transition-state theory on rev-vdW-DF2//r²SCAN+rVV10 (no better than guessing on published processes) gives the initial uptake of bis(ethylcyclopentadienyl)ruthenium after the inhibitor 1-hexyne (100 Pa; a full layer wherever it stays) on bare Ru(0001) versus methylated amorphous SiO₂ (a model of SiOCH), with 2.8 Si-CH₃ and 1.4 OH per nm² (p_precursor = 10 Pa) (remark: this method missed its lab check on sticking probabilities; first steps on ideal surfaces, not a film's selectivity; one patch of a glass that a learned potential made; the limits are for a further step that takes 1 s or no time; the slab may have a lower form; this approach missed its lab check on selectivity; uptake on Ru(0001) is rough; uptake on SiOCH may be too high) a lower bound on log10(r_uptake on Ru(0001) / r_uptake on SiOCH) at 150 °C of -44.8 and an upper limit of log10 of the uptake rate on Ru(0001) over that on SiOCH at 150 °C of -41.9.